At the PBEsol level, CuAgAl12 (C2/m, monoclinic) shows a mean distance from Ag to its 12 nearest neighbours of 2.774 Å and a mean distance from Cu to its 12 nearest neighbours of 2.752 Å.

At the r²SCAN-L level, CaNi2Al2 (Fmmm) shows a density of states within about 0.4 eV of the Fermi level of 0.568 states/eV per atom.

At the r²SCANh level, a Fe-for-Mn substitution in λ-MnO2 (on 1 of 8 sublattice sites) (remark: not the ground state) shows a calculated widest gap near the Fermi level of 1.951 eV, a calculated gap between filled and empty levels of 1.951 eV, a net spin moment of the cell of 23 μB and a largest spin moment on one atom of 2.760 μB. In the lab, undoped MnO2 (β, P42/mnm) shows a band gap of 0.26 eV.

At the r2SCAN level, V18Cu2NiP3 (P3) shows a volume of 12 Å³ per atom.

At the HSE06 level, the neutral H interstitial in Hf3Cu4Si4 (C2/m, monoclinic) (33-atom supercell) shows a density of states within about 0.4 eV of the Fermi level of 0.301 states/eV per atom.

At the HSE06 level, Rb4Al2InGa3 (Cm, monoclinic) shows a formation energy of -0.1 eV per atom.

At the PBEsol level, Mg2Au3Bi (P4/mmm, tetragonal) shows a density of states within about 0.2 eV of the Fermi level of 0.372 states/eV per atom.

At the HSE06 level, Ba6Cu3Al2Ga19 (P2) (far pair) (remark: doubtful) shows a density of states within about 0.4 eV of the Fermi level of 0.288 states/eV per atom.

At the LDA level, a Cd-for-Ca substitution in CaHfN2 (R-3m, rhombohedral) (on 1 of 16 sublattice sites) shows a calculated widest gap near the Fermi level of 0.431 eV and a calculated gap between filled and empty levels of 0.431 eV.

According to HSE06, the U2Ru2Sn(100) surface (P4/mbm, tetragonal) (film thickness 3.7 Å) has a work function of 3.1 eV.

According to PBEsol, the (100) surface of Sr2IrCuO6 (I4/m) (5.3 Å film) (remark: not the ground state) has an ionization energy of 4.6 eV.

At the MACE-MPA-0 (machine-learned potential) level, SrRh2O6 (P-31m, trigonal) shows a volume of 14 Å³ per atom.